r2SCAN with HSE06 band edges gives an Al-on-Si substitution (AlSi) in Be2GeSiP4 [I-4] (defect formation energy minimized over growth conditions) a formation energy with Fermi level in mid gap of 0.40 eV.
r2SCAN+rVV10 with HSE06 band edges gives Se vacancy in AgScP2Se6 [P-31c] (in the growth that favours it most) (remark: further charges may be stable) a formation energy with Fermi level in mid gap of 1.01 eV.
r2SCAN with HSE06 band edges predicts that a K-on-Ba substitution (KBa) in Ba(ClO3)2·H2O [C2/c] (reservoirs: phases into which the host would decompose) (remark: further charges may be stable) has a formation energy with Fermi level in mid gap of -0.18 eV.
r2SCAN+rVV10 with HSE06 band edges gives a Nd-on-Ca substitution (NdCa) in SrCa2P2 [P-3m1] (defect formation energy minimized over growth conditions) (remark: further charges may be stable) a formation energy with Fermi level in mid gap of 0.03 eV.
r2SCAN+rVV10 with HSE06 band edges gives a vacant I site (VI) in Re6Se7I4 [R3c] (6a site (0, 0, 0.14), in equilibrium with the host's decomposition products) (remark: further charges may be stable) a formation energy with Fermi level in mid gap of 1.66 eV.
r2SCAN with HSE06 band edges predicts that a C-on-Bi substitution (CBi) in Mg3BiN [Pm-3m] (defect formation energy minimized over growth conditions) has a formation energy with Fermi level in mid gap of 3.30 eV.
r2SCAN+rVV10 with HSE06 band edges gives antisite Ca on the Ba sublattice (CaBa) in Ba2CaBi2 [Cmc2_1] (Wyckoff 4a (0, 0.04, 0), at the chemical potential limit that most favors the defect) a formation energy with Fermi level in mid gap of 0.27 eV.
r2SCAN with HSE06 band edges gives a Ni-on-Rh substitution (NiRh) in Sr2RhSbO6 [P2_1/c] (defect formation energy minimized over growth conditions) (remark: further charges may be stable) a formation energy with Fermi level in mid gap of -0.22 eV.